Formula & Space group & Case & Method & Largest paramagnetic-state d-shell local moment at long times [μB] & Largest equal-time local magnetic moment of any d shell [μB] \\
\hline
FeMnSi & P$\bar{6}$2m & - & PBEsol+DMFT & 2.803 & 3.126 \\
Ge$_{2}$Nb$_{5}$Sn & Fmmm & neutral Ge-site vacancy (site 1 of 2), calculated in a cell of 32 atoms & PBEsol+DMFT & 0.099 & 1.753 \\